{"formula": "BaHfSb2", "sg": "C2/m", "xc": "DFT (PBEsol)", "mean density of states in a window of roughly ±0.4 eV centred on E_F [states/eV per atom]": 0.277, "highest zone-center phonon frequency of the computed cell [cm-1]": 149.8}
{"formula": "TiCoAl2", "sg": "Cmmm", "xc": "WC", "mean density of states in a window of roughly ±0.4 eV centred on E_F [states/eV per atom]": 0.759}
{"formula": "MoTiV2Si4", "sg": "No. 25", "xc": "AM05", "mean density of states in a window of roughly ±0.2 eV centred on E_F [states/eV per atom]": 0.649}
{"formula": "Al4GaInP2As4", "sg": "No. 8", "xc": "r2SCAN meta-GGA", "⟨d_NN⟩ (As site, 4-fold coordination) [Å]": 2.479}
{"formula": "Au4Sr4As3P", "sg": "No. 44", "case": "under biaxial strain of -1% in the (001) plane", "xc": "DFT (PBEsol)", "strain energy [meV atom⁻¹]": 1.183, "average of the two in-plane principal stresses (tension taken as positive) [GPa]": -0.776}
{"formula": "VHf2Se4Te2", "sg": "No. 156", "xc": "r2SCAN+D3(BJ)", "remark": "without LO-TO splitting", "highest phonon wavenumber at q = 0 (without LO–TO splitting) [cm-1]": 248}
{"formula": "ZnNiAuLa", "sg": "No. 160", "xc": "r2SCAN meta-GGA", "resistivity–mean free path product in the basal plane [10⁻¹⁶ Ω m²]": 11.44, "c-axis resistivity–mean free path product [10⁻¹⁶ Ω m²]": 18.95}
{"formula": "Ag2Tl2Rb3CsTe4", "sg": "No. 6", "xc": "PET-OMat-S (machine-learned potential)", "atomic volume [Å^3/atom]": 41}
{"formula": "Al3CoIr2", "sg": "No. 123", "xc": "r2SCAN+rVV10", "atomic volume [Å^3/atom]": 13}
{"formula": "TlIrRuHf", "sg": "No. 216", "case": "lattice parameters set to HfRuIrAl values", "xc": "r2SCAN+rVV10", "mean density of states in a window of roughly ±0.2 eV centred on E_F [states/eV per atom]": 0.119}
{"formula": "Cd7S5Se2", "sg": "No. 160", "xc": "r2SCAN meta-GGA", "remark": "without LO-TO splitting", "highest phonon wavenumber at q = 0 (without LO–TO splitting) [cm-1]": 293}
{"formula": "Pb3NbTi2Mg6", "sg": "No. 12", "xc": "r2SCAN+SOC", "atomic volume [Å^3/atom]": 20}
{"formula": "NbW4Mo", "sg": "C2/m", "xc": "MACE-MPA-0 (machine-learned potential)", "lowest zone-centre optic mode frequency (negative when imaginary) [cm-1]": 147.0}
{"formula": "niobium ditelluride (NbTe2)", "sg": "No. 160", "expt.": "NbTe2 (hexagonal): density = 7.6 g/cm³ (298 K)", "xc": "r2SCAN+rVV10", "density [g cm⁻³]": 7.109, "average nearest-neighbour interatomic distance [Å]": 2.799, "lattice parameter a [Å]": 3.690, "lattice parameter c [Å]": 20.69, "⟨d_NN⟩ (Nb site, 6-fold coordination) [Å]": 2.800}
{"formula": "HgCdSe2", "sg": "No. 8", "case": "under biaxial strain of -0.75% in the (001) plane", "xc": "Stillinger-Weber (force field)", "atomic volume [Å^3/atom]": 28}
{"formula": "SnZr3O8", "sg": "No. 71", "xc": "PET-OMAD-S (machine-learned potential)", "atomic volume [Å^3/atom]": 13}
{"formula": "CdAlZn4Ti6", "sg": "No. 12", "xc": "WC", "mean density of states in a window of roughly ±0.4 eV centred on E_F [states/eV per atom]": 0.988, "spin polarization near the Fermi level [%]": -5.23, "maximum site-projected spin moment [μ_B]": 0.230}
{"formula": "Zn2CdS3", "sg": "No. 156", "case": "under biaxial strain of +2.4% in the (11-20) plane", "xc": "DFT (PBEsol)", "hole effective mass m_h* harmonically averaged over directions [m_e]": 0.388, "strain energy [meV atom⁻¹]": 8.833, "average of the two in-plane principal stresses (tension taken as positive) [GPa]": 2.959}
{"formula": "BeCsSb", "sg": "No. 187", "xc": "DFT (PBEsol)", "Debye temperature (elastic) [K]": 227.3}
{"formula": "SnGe3S8", "sg": "No. 12", "case": "lattice parameters set to SnPt3S8 values", "xc": "r2SCAN+D3(BJ)", "remark": "without LO-TO splitting", "highest phonon wavenumber at q = 0 (without LO–TO splitting) [cm-1]": 383}
{"formula": "ThCaRb2Te4", "sg": "No. 10", "xc": "DFT (PBEsol)", "polycrystalline transverse sound velocity [km s⁻¹]": 1.686, "Debye temperature (elastic) [K]": 166.1}
{"formula": "InScK2O4", "sg": "No. 10", "xc": "DD-RSH-CAM+SOC", "calculated bandgap [eV]": 6.1}
{"formula": "PtAg3", "sg": "Pm-3m", "xc": "PET-OMAD-S (machine-learned potential)", "enthalpy of formation [eV/atom]": 0.0}
{"formula": "zinc-blende scandium nitride", "expt.": "ScN (Fm-3m): band gap = 0.9 eV", "xc": "LDA (VWN)", "calculated bandgap [eV]": 2.3}